Calculated properties

Crystal	Symmetry	Case	Functional	Remark	Result
TiN(111), with a full layer of NH in the places of the next N	-	F atom (bonded to Hf; accepting an H bond from N; one of 4 alike) of intact adsorbed HfF4, coverage 1.08 per nm²	PBEsol ΔSCF on r²SCAN+rVV10 geometries	its lab check passed, but had no case like this; an idealized termination	F 1s BE (vs. E_F, one-point calibration to experiment) 683.72 eV
O-doped 4H-SiC (P6₃mc, 1.56% of Si sites substituted, 7.6×10²⁰ cm⁻³)	-	periodic array of neutral dopants, site beside 4 C (hexagonal), at the undoped r2SCAN lattice, site symmetry m, no spin-orbit coupling	TASK on r²SCAN geometries	not checked against measurements; another form is close in energy, and other methods may prefer it	valence-band shift ΔE_v relative to the undoped crystal, aligned at the host cores 0.053 eV; unfolded spectral weight of the valence band maximum 85 %; atom-projected weight of O at the valence band edge E_V 5.4 %; spin splitting at the top of the valence band (E_minority − E_majority) 0.043 eV; doping-induced conduction band edge shift (aligned at the host cores) 0.054 eV; Bloch spectral weight of the CB edge 84 %
monoclinic hafnia	-	Ta–Si complex (Ta_Hf–Si_Hf), charge 0, spin 1/2, about C1 symmetry, nucleus: O with 1 Ta at 2.04 Å and 2 Hf at 2.10 to 2.14 Å, 2.77 Å from the atom with the most spin	r²SCAN on HSE06 geometries	-	¹⁷O nuclear quadrupole coupling e²Qq/h -1.60 MHz; spin-up minus spin-down electron count in the atom's Voronoi cell 0.044 electrons
a shorted capacitor of polar (Pca21) Hf0.5Zr0.5O2 (111) between Rh(111) electrodes	-	6 cation planes thick, ordered alloy, fcc Rh strained to fit the film, abrupt single-domain model, polarization counted from cubic fluorite, with 1/2 O added and 1/2 H added for each outermost cation at its top interface	RPBE on r²SCAN+rVV10 geometries	not checked against measurements	shift in the average of the top and bottom electron barriers on switching the polarization from down to up 0.09 eV; energy difference between polarization states (up minus down) -0.09 J m-2
a-W48Si12C40	-	melt-quenched, atoms at rest	r²SCAN + Kubo-Greenwood on PBEsol geometries	this method missed its lab check on glasses; some light atoms bonded to each other; a learned potential made the glass	residual electrical resistivity 183 micro-ohm cm
monoclinic ZrO2	P21/c	vanadium (V, which isn't a vacancy) on Zr's site, net spin 1 μB at charge 0 and 2 μB at charge -1	r2SCAN	this method missed its lab check	(0/-) thermodynamic transition level above the valence band edge 2.11 eV; (0/-) thermodynamic transition level below the conduction band edge 2.05 eV
wurtzite gallium nitride	#186	vacancy–Ca complex (Va_N–Ca_Ga), charge +1, spin 1/2, about Cs symmetry, nucleus: Ga with 4 N at 1.93 to 1.99 Å, 3.04 Å from the atom with the most spin, mean of 2 alike	DD-PBE0 on HSE06 geometries	rough, as it's sensitive to the k-mesh; the isotropic part lacks core polarization	⁶⁹Ga isotropic hyperfine coupling 31.5 MHz; b(⁶⁹Ga) (axial hf term, A∥ = a + 2b) 1.77 MHz
adsorbate-free Rh(111)	-	band of the symmetric Rh-Al stretch of Al bonded to two C and three Rh (mixed with the motion of the slab's own bonds; one mode per cell) at the reacting site before the step Cl* + AlMe2* → AlMe2Cl (earlier: AlMe2Cl monomer dissociates at its bond to Cl), 1.0 nm² cell	PBEsol	not checked against measurements	I_IR per cell (E ⊥ surface) 3.1 km/mol
α-cristobalite SiO2(101) at a hydroxyl coverage of 4.9 nm⁻² (one OH per silanol Si)	-	reaction O-SiHCl2* + H2 → O-SiH2Cl* + HCl (co-reactant's ligand exchange; following O-H* + SiHCl3 → O-SiHCl2* + HCl; the grafted Si is bonded to one O of the surface), 1.63 nm² cell	r²SCAN+rVV10	not checked against measurements	reactant adsorption energy (negative if bound) -0.05 eV; ΔE from infinitely separated reactants to infinitely separated products 1.07 eV; ΔE_rxn (separated reactants → separated products, best site found) 0.98 eV; reaction energy ΔE from non-interacting reactants to adsorbed products, desorption not included 0.86 eV; desorption energy of the gas-phase product 0.20 eV
AlSb (F-43m) at 6.25% Cd occupancy of the Al site (1.1×10²¹ Cd atoms per cm³)	-	periodic array of neutral dopants, at the undoped r2SCAN+rVV10 lattice, no spin-orbit coupling	HSE06 on r²SCAN geometries	not checked against measurements	energy of the L valley above the CBM (undoped) 0.191 eV; doping-induced shift of the L valley relative to the conduction band edge 0.027 eV; energy of the Γ valley above the CBM (undoped) 0.524 eV; change in Γ-valley energy upon doping, measured from the conduction band edge 0.028 eV
alpha-aluminum oxide	#167	vacancy–N complex (Va_Al–N_O), charge -1, C1 symmetry, local vibrational mode: the only one, mainly a stretch of O-N	r2SCAN	may lie within the host's longitudinal optical band	kinetic energy distribution (KED) fraction for the N atom in the defect 0.28; kinetic energy fraction of the mode localized on an O atom near the defect 0.23; fraction of the mode's kinetic energy on one O atom 1.44 Å from the defect N atom 0.21; fraction of the mode's kinetic energy on one Al atom 2.02 Å from the defect N atom 0.03; angle of the mode eigenvector to the crystallographic c axis at the defect's nitrogen atom 35 °
1L MoS2 covered by amorphous HfO2	-	O atom (bonded to 3 Hf at 1.97 to 2.20 Å; 2.1 Å from the defect's centre; 3.3 Å into the amorphous HfO2 from the interface) at an O vacancy (charge 0; 4.2 Å into the amorphous HfO2 from the interface) in a stack	HSE06 ΔSCF on HSE06+D3(BJ) geometries	atoms' shifts narrowly missed their lab check; one small model of the interface	O 1s CLS vs. mean BE inside defect-free a-HfO2 0.15 eV
ordered Hf0.5Zr0.5O2	#7	Sr–La complex (Sr_Hf–La_Zr), polar orthorhombic phase, Hf and Zr in alternate (001) planes, charge 0, spin 1/2, about C1 symmetry, nucleus: La with 8 O at 2.20 to 2.91 Å, part of the defect, 4.7 Å from the atom with the most spin	HSE06	the defect's images may have set the spin's place; the isotropic part lacks core polarization	isotropic HFCC for lanthanum-139 19.8 MHz; lanthanum-139 axial hyperfine parameter b (with A∥ = a + 2b) 12.3 MHz
the reaction HI* → H* + I* on Mo(110) precovered with 1.8 CH2CHCHCH2 per nm²	-	1.12 nm² cell	harmonic transition-state theory on RPBE//rev-vdW-DF2	the layer has a lower arrangement that the search missed; any barrier to entering the layer is left out; the saddle is mainly another motion than the bond's breaking	log10 of the reactive sticking coefficient at 300 °C, neglecting site blocking by the layer -2.2
reaction Ru(cyclo[C(C(CH3)2)CHCHC(CH3)CHCH])(chd)* → Ru(chd)* + cyclo[C(C(CH3)2)CHCHC(CH3)CHCH]* on Ru(10-11)	-	chd: 1,3-cyclohexadiene	RPBE//rev-vdW-DF2	an adsorbate's ring lies on the surface, and has nearly left its metal; the saddle has no imaginary mode on a rigid slab; the barrier may be too low, as DFT didn't follow the whole path	forward barrier E_a,fwd, referenced to the adsorbed reactant 0.56 eV
gaseous LaO	-	name: lanthanum monoxide	G0W0@ωB97X-D3(BJ)//ωB97X-D3(BJ)	not checked against measurements	BE of occupied level 1 (levels counted from the highest, degeneracies grouped) 5.5 eV; BE of occupied level 2 (levels counted from the highest, degeneracies grouped) 9.4 eV; BE of occupied level 3 (levels counted from the highest, degeneracies grouped) 10.0 eV; BE of occupied level 4 (levels counted from the highest, degeneracies grouped) 21.7 eV; BE of occupied level 5 (levels counted from the highest, degeneracies grouped) 25.9 eV; BE of occupied level 6 (levels counted from the highest, degeneracies grouped) 28.6 eV
bare Co(0001)	-	surface Co atom (bonded to 9 Co, and to S of the adsorbate; 0.1 Å above the adsorbate-free surface's top heavy atom; one of 3 alike) beside reacted SF4 (split into F2S (on Co) and 2 × F (on Co)), coverage 1.19 per nm²	PBEsol ΔSCF on r²SCAN+rVV10 geometries	its lab check passed, but had no case like this; other products may be lower; about the mean of a spin-split line	XPS chemical shift of Co 2p3/2 from the substrate component 0.04 eV
Nb_Ga-doped α-Ga2O3 (R-3c) at 3.12% Ga-site occupancy (1.3×10^21 cm^-3)	-	periodic array of neutral dopants, at the undoped r2SCAN lattice	r2SCAN	not checked against measurements	average linear lattice strain if the cell were allowed to relax 0.353 %; Δc/c upon cell relaxation 0.347 %; fractional change in lattice spacing normal to c if the supercell were relaxed 0.356 %; dopant-induced linear strain normalized to dopant density 2.72 Å^3; computed strain-only band gap change ΔE_g on doping -0.119 eV
amorphous In-Ga-Zn oxide (In:Ga:Zn = 1:2:1)	-	O atom (bonded to 2 Ga and 1 Zn; 2.68 Å from the defect) at an O vacancy (charge 0; the missing O was bonded to 1 In and 2 Ga; nearest metals Ga at 1.6 Å, Ga at 1.6 Å, In at 2.9 Å, Ga at 3.1 Å and Zn at 3.1 Å)	r2SCAN	not checked against measurements; a learned potential made the glass; with the core hole its sign may differ	ΔE_B(O 1s, initial state) with respect to the pristine-film O average 0.39 eV; O 1s binding energy shift in the initial-state approximation, relative to the same atom without the defect 0.13 eV
an adlayer of AlCl on Al/Cu-terminated η2-CuAl(001) (axes b < c < a)	-	1.23 nm² cell	RPBE//rev-vdW-DF2	not checked against measurements; at best metastable in rev-vdW-DF2	ΔE_ads per adsorbate (mean, 9.7 nm^-2, negative = exothermic) -1.37 eV
non-crystalline In–Ga–Zn oxide with [In]:[Ga]:[Zn] = 2:1:3	-	Zn atom (bonded to 5 O at 1.91 to 2.39 Å), defect-free, quenched sample 7	HSE06 on r²SCAN geometries	such values missed their lab check; a learned potential made the glass	⁶⁷Zn NQCC (C_Q) -20.4 MHz
non-crystalline In–Ga–Zn oxide with [In]:[Ga]:[Zn] = 2:3:1	-	O atom (bonded to 1 In and 2 Ga; 3.38 Å from the defect) at interstitial H (charge +1; as a hydroxyl; nearest metals Ga at 2.4 Å, In at 2.5 Å, Ga at 2.5 Å, Ga at 2.8 Å and Ga at 3.0 Å)	r2SCAN	such values missed their lab check; a learned potential made the glass; includes a lasting rearrangement of the glass	NQCC C_Q for ¹⁷O 4.66 MHz; quadrupole asymmetry parameter η 0.37
HfSiO4	I41/amd	F on O's site next to La on Hf's site, charge -1, spin 1/2, about Cs symmetry, nucleus: Hf with 7 O at 2.07 to 2.22 Å and 1 F at 2.37 Å, 3.31 Å from the atom with the most spin	PBEsol on HSE06 geometries	this charge is never the stable one	spin-up minus spin-down electron count in the atom's Voronoi cell 0.019 electrons
cubic indium(III) oxide	-	Rh replacing In, charge +2, spin 1, on the In site with 6 O at a mean 2.18 Å, about Ci symmetry, nucleus: In with 6 O at 2.10 to 2.27 Å, 3.87 Å from the atom with the most spin, mean of 2 alike	r²SCAN on HSE06 geometries	the isotropic part lacks core polarization	A_iso(¹¹⁵In) -19.5 MHz; ¹¹⁵In dipolar hyperfine coupling T (A∥ = A_iso + 2T) 1.10 MHz
reaction AlH3(N(CH3)3)* → AlH2(N(CH3)3)* + H* on Al/Co-terminated CoAl(110) precovered with 3.3 PF3 per nm²	-	0.91 nm² cell	optB88-vdW//rev-vdW-DF2	the same calculation in rev-vdW-DF2 missed its lab check on clean surfaces' barriers	forward barrier E_a,fwd, referenced to the adsorbed reactant 0.04 eV; transition-state energy referenced to the vapor-phase reactant -3.33 eV; transition-state energy relative to that on the clean surface, both referenced to the gas phase -0.10 eV
4H-silicon carbide	-	Sc–C complex (Sc_Si–C_Si), 4H polytype, charge -1, C1 symmetry, atom: the defect's C, with 4 C as neighbours	r2SCAN	-	single-atom spring constant k_max along the stiffest direction with all other atoms clamped 24.6 eV/Å²; self-force constant along the middle principal axis with the rest of the lattice frozen 19.9 eV/Å²; on-site IFC (softest axis, other atoms fixed) 19.5 eV/Å²
amorphous In-Ga-Zn oxide (In:Ga:Zn = 3:2:1)	-	O atom (bonded to 2 In and 1 Ga; 3.07 Å from the defect) at an O vacancy (charge +2; the missing O was bonded to 3 In and 1 Zn; nearest metals In at 2.3 Å, In at 2.3 Å, Zn at 2.5 Å, In at 2.5 Å and Ga at 3.4 Å)	r2SCAN	not checked against measurements; a learned potential made the glass; includes a lasting rearrangement of the glass; without the cell's charged background, about 0.2 eV higher per unit of positive charge; with the core hole its sign may differ	ΔE_B(O 1s, initial state) with respect to the pristine-film O average 0.07 eV; O 1s binding energy shift in the initial-state approximation, relative to the same atom without the defect 0.10 eV
bare CoO(100) surface	-	reaction Co(Me2amd)* + H(Me2amd)(g) → Co(Me2amd)2* + H* (on O) (Me2amd = N,N'-dimethylacetamidinate) at a top Co atom (originally bonded to 5 O), 1.42 nm² cell	HSE06-D3(BJ)//r²SCAN+rVV10	not checked against measurements; a state may be metastable; crowded by its periodic images; includes a rearrangement of the surface	ΔE_uptake of the ligand -1.10 eV
the aqueous cleavage of the Si-N bond of Si(NHSiH3)2F-NHSiH3 (a cluster model of silicon nitride) by HF with H3PO4	-	3 further explicit waters, etchant at 1 mol/L, its parts already together, associative path	ωB97M-V/SMD//B3LYP-D4	this method missed its lab check	E_el(TS2, H transfer) − E_el(separated reactants) -73.3 kJ mol⁻¹
N_O defect in amorphous InGaZnO4	-	at an O site originally bonded to Ga at 1.92 Å, Zn at 2.00 Å, Ga at 2.11 Å, In at 2.25 Å	r2SCAN	a learned potential made the glass; not checked against measurements, and a related check on crystals missed; a single hole may be bound too weakly; one site in one model; includes a lasting rearrangement of the glass	(0/-) thermodynamic transition level below the conduction band edge 0.90 eV; (0/-) thermodynamic transition level above the valence band edge 0.40 eV
germanium (100) (clean p(2×2) asymmetric-dimer starting surface, HCl uptake 3.1 nm⁻²)	-	recoil ejection of Cl from the surface, kick along the outward normal to the Cl atom, which has 1 Cl-Ge bond to the surface and is outermost, 1.28 nm² cell at 0 K, one trajectory after a recoil of 4.051 eV	r²SCAN molecular dynamics	-	potential energy gain after 13.11 fs 0.94 eV; potential energy gain after 26.3 fs 1.88 eV; potential energy gain after 41.7 fs 2.56 eV; potential energy gain after 61.5 fs 3.03 eV; potential energy gain after 87.9 fs 3.33 eV
vapor-phase conversion of GeH3Cl and AlH3 into GeH4 and AlH2Cl by exchange of ligands	-	-	transition-state theory with Eckart tunneling on r²SCAN-D4//ωB97X-D3(BJ)	not checked against measurements; overstated, as the saddle lies below the reactants	log10 of the high-pressure-limit rate constant (cm³ molecule⁻¹ s⁻¹) at 100 °C -10.9; log10 of the high-pressure-limit rate constant (cm³ molecule⁻¹ s⁻¹) at 200 °C -11.3; log10 of the high-pressure-limit rate constant (cm³ molecule⁻¹ s⁻¹) at 300 °C -11.5; log10 of the high-pressure-limit rate constant (cm³ molecule⁻¹ s⁻¹) at 400 °C -11.7